Calculated properties

PET-OMAD-S (machine-learned potential) gives Zn4SSe2Te (C2/m) a V/N of 19.0 A^3/atom.

r2SCAN+D4 predicts that zinc-blende BeSe (pressure: 5 GPa) has a V/N of 16.1 A^3/atom.

PBEsol predicts that Cs3Au2I (Immm) has a softest optical mode frequency at q = 0 (negative if unstable) of 25.10 cm^-1, a mean clamped-ion dielectric constant of 3.531 and a mean long-wavelength refractive index of 1.879.

HSE06 predicts that orthorhombic Al2In2BiAsSb2 (Fmm2) has a theoretical bandgap energy of 0.71 eV.

SG4 gives cubic BaZrO3 (Pm-3m) a softest optical mode frequency at q = 0 (negative if unstable) of 89.02 cm^-1, a mean clamped-ion dielectric constant of 4.938, a mean long-wavelength refractive index of 2.222 and a birefringence (ne − no) of 0.000. When it is measured, the electronic permittivity is 4.

r²SCAN predicts that tetragonal Pd5ZnP (P4/mmm) has a V/N of 14.7 A^3/atom.

PBEsol gives tetragonal LaZn4Si3 (P4/mmm) a formation energy per atom of -0.27 eV atom⁻¹.

PBEsol predicts that monoclinic PbTiAlSnO6 (Pm) (remark: doubtful: the cell and its end members may not have kept one structure) has a mixing energy relative to PbTi2SnO6 and PbAl2SnO6 in the Amm2 structure of 56.79 meV atom⁻¹.

BLYP predicts that rhombohedral KRhSe2 (R3m) has a theoretical bandgap energy of 0.69 eV.

optPBE-vdW gives rhombohedral Li2NbPO6 (R-3) a conduction-band effective mass of 1.52 m₀.

r²SCAN predicts that Y2PbSnO6 (R-3) has a softest optical mode frequency at q = 0 (negative if unstable) of 64.64 cm^-1, a κl,avg (300 K) of 3.063 W m-1 K-1, a phonon thermal conductivity perpendicular to the c-axis at 300 K of 3.092 W m-1 K-1 and a direction-averaged lattice contribution to the thermal conductivity at 300 K with every element isotopically pure of 3.067 W m-1 K-1.

r2SCAN+D3(BJ) gives monoclinic Mo3SSe4Te (Cm) (-3.6% (100) biaxial strain) a lattice parameter a of 13.41 angstrom, a cell parameter along the b axis of 3.200 angstrom, a unit-cell parameter c of 9.770 angstrom, a crystallographic density Dx of 6.996 g/cm3, an average nearest-neighbor distance of 2.487 angstrom and a shortest Se–neighbor distance in the first coordination shell of 2.502 angstrom.

GLLB-SC gives orthorhombic Ba2SrS3 (Immm) a harmonic mean of the directional hole effective masses of 0.695 m₀.

WC gives Ta2InAl (I-4m2) (on the lattice of Zr2InAl) an average DOS within approximately ±0.2 eV of the Fermi level of 0.790 states/eV per atom and a mean carrier speed at the Fermi energy of 3.627 10⁵ m/s.

PBEsol+D3(BJ) gives Al3AsSb2 (I-4m2) (-3% uniaxial strain along [001]) an E_strained − E_unstrained of 3.960 meV atom⁻¹ and a σ_uniaxial (tensile > 0) of -1.544 GPa.

PBEsol gives tetragonal Nb5Ni (P4/mmm) (remark: without LO-TO splitting) a highest optical phonon frequency at Γ of 231 cm^-1.

GAM gives orthorhombic GeSi7 (Pmm2) a theoretical bandgap energy of 0.82 eV.

r²SCAN gives FeIn (P6/mmm) an average DOS within approximately ±0.2 eV of the Fermi level of 0.541 states/eV per atom, a spin polarization near EF of -40.36 % and a maximum spin magnetic moment on a single atom of 2.651 Bohr magnetons.

RPA@r2SCAN predicts that CaZnO2 (P-4m2) has a formation energy per atom of -2.31 eV atom⁻¹.

r²SCAN predicts that orthorhombic Mg6La4CuAg (Fmm2) has a theoretical bandgap energy of 0.00 eV.

BEEF-vdW predicts that monoclinic Pt5Cd (C2/m) (remark: doubtful: it includes the strain energy of another functional's geometry) has a formation energy per atom of -0.10 eV atom⁻¹.

rVV10 predicts that monoclinic BiSBr (P21/m) (-0.8% (100) biaxial strain) has a theoretical bandgap energy of 1.21 eV. Experiment gives unstrained BiSBr (SbSI type, Pnma) a band gap of 1.88 eV.

HSE06 predicts that tetragonal TlSb2O4Br (P4/mmm) has a formation energy per atom of -1.00 eV atom⁻¹.

HSE06 gives tetragonal Nb2PtAu (P4/mmm) a formation energy per atom of -0.41 eV atom⁻¹.